Relaxed structures from a DFT study of a free-standing 1.01 nm diameter [100] nanowire of TaC (Fm-3m); 32 atoms per repeat

They can include metastable forms, forms that only their symmetry keeps from distorting, and reference structures, such as a clean host or a free molecule. Many lattices were held, and may come from another functional.

A wire (16 C and 16 Ta atoms), relaxed in PBEsol:
32
Lattice="4.4671 0 0 0 20.5 0 0 -10.25 17.7535" pbc="T F F"
C 0 5.125 4.221
Ta 2.234 5.125 4.448
C 2.234 3.495 5.681
C 2.234 6.755 5.681
Ta 0 3.605 5.856
Ta 0 6.645 5.856
C 0 1.93 7.247
C 0 8.32 7.247
C 0 5.125 7.258
Ta 2.234 2.104 7.357
Ta 2.234 5.125 7.381
Ta 2.234 8.146 7.357
C 2.234 0.469 8.877
Ta 0 0.696 8.877
C 2.234 3.506 8.877
Ta 0 3.629 8.877
Ta 0 6.621 8.877
C 2.234 6.744 8.877
Ta 0 9.554 8.877
C 2.234 9.781 8.877
Ta 2.234 2.104 10.396
Ta 2.234 5.125 10.373
Ta 2.234 8.146 10.396
C 0 1.93 10.506
C 0 5.125 10.495
C 0 8.32 10.506
Ta 0 3.605 11.897
Ta 0 6.645 11.897
C 2.234 3.495 12.072
C 2.234 6.755 12.072
Ta 2.234 5.125 13.305
C 0 5.125 13.533

A wire (16 C and 16 Ta atoms), relaxed in r2SCAN:
32
Lattice="4.4671 0 0 0 20.5 0 0 -10.25 17.7535" pbc="T F F"
C 0 5.125 4.197
Ta 2.233 5.125 4.431
C 2.233 3.484 5.663
C 2.233 6.767 5.662
Ta 0 3.592 5.844
Ta 0 6.658 5.844
C 0 1.911 7.236
C 0 5.125 7.238
C 0 8.339 7.236
Ta 2.234 2.092 7.344
Ta 2.233 8.158 7.344
Ta 2.233 5.125 7.375
C 2.234 0.445 8.877
Ta 0 0.679 8.877
C 2.234 3.486 8.877
Ta 0 3.623 8.877
Ta 0 6.627 8.877
C 2.233 6.764 8.877
Ta 0 9.571 8.877
C 2.233 9.805 8.877
Ta 2.234 2.092 10.409
Ta 2.234 5.125 10.379
Ta 2.234 8.158 10.409
C 0 1.911 10.518
C 0 5.125 10.515
C 0 8.339 10.518
Ta 0 3.592 11.909
Ta 0 6.658 11.909
C 2.234 3.483 12.091
C 2.234 6.766 12.091
Ta 2.234 5.125 13.322
C 0 5.125 13.557
